When the decomposition of surface-bound CHNH to surface-bound CNH and hydrogen adatom on Pt(111) is calculated with harmonic transition-state theory on optB88-vdW//rev-vdW-DF2 (remark: the same calculation in rev-vdW-DF2 missed its lab check on barriers), the log10 of the forward rate constant in s⁻¹ (200 °C) is 2.7, the log10 of the forward rate constant in s⁻¹ (300 °C) is 4.6, the log10 of the forward rate constant in s⁻¹ (400 °C) is 5.9 and the log10 of the backward rate constant in s⁻¹ (300 °C, per site at unit coverages) is 2.8.
When the reaction Ir(acac)(CO)2* → Ir(acac)(CO)* + CO* on Ir(211) precovered with 1.6 acac per nm² (1.82 nm² cell, acac: acetylacetonate) is calculated with harmonic transition-state theory on rev-vdW-DF2 (remark: this method missed its lab check on clean surfaces' barriers; the layer rearranges into a higher form than its reference, and a lower one may exist; the layer has a lower arrangement that the search missed; the search may have missed a lower arrangement of the layer; may be too fast, as any rise to the separated fragments isn't counted), the log10 of the forward rate constant in s⁻¹ (200 °C) is 12.8, the log10 of the forward rate constant in s⁻¹ (300 °C) is 12.8 and the log10 of the forward rate constant in s⁻¹ (400 °C) is 12.8.